Calculated properties

crystal; symmetry; functional; result
TlCo2Th2; Cmmm; r2SCAN; atomic volume 21.6 Å3/atom
C2/c Ba2ZnO3 (001) covered by I-4 Zr3Te (100); -; r2SCAN+rVV10; "d_min (film–substrate) 2.02 angstrom; interfacial dipole 2.10 eV"
La2ZrO5; Pnma; PBEsol; "rigidity modulus 62 GPa; Young modulus 162 GPa"
ZnS (110)/Pt interface; -; r2SCAN; interface energy per unit area 1.00 J/m^2